Calculated properties

| Crystal | Case | Functional | Remark | Quadrupole coupling C_Q of ¹⁷O [MHz] | Field-gradient asymmetry η |
|---|---|---|---|---|---|
| low-density a-InGaZnO4 model with ρ = 5.53 g·cm⁻³ | O atom (bonded to 1 In, 1 Ga and 1 Zn; 2.95 Å from the defect) at interstitial H (charge -1; as H on metal; nearest metals Ga at 1.6 Å, In at 2.5 Å, In at 2.5 Å, Zn at 2.6 Å and Ga at 2.6 Å) | DFT-r2SCAN | such values missed their lab check; a learned potential made the glass; usually not the lowest form at this charge | 5.92 | 0.38 |